Simulation summary

Cd4AsTe2I in I-42m by r2SCAN+rVV10 => CBM effective mass 0.11 m_e
orthorhombic NiV2(NH3)2O6 in #62 by r2SCAN+U => CBM effective mass 2.50 m_e
rhombohedral Cs4Ce3NdS8 in #166 by r2SCAN+rVV10 => CBM effective mass 0.69 m_e
Cs3AuF2 in Pmc21 by r2SCAN+rVV10 => CBM effective mass 0.57 m_e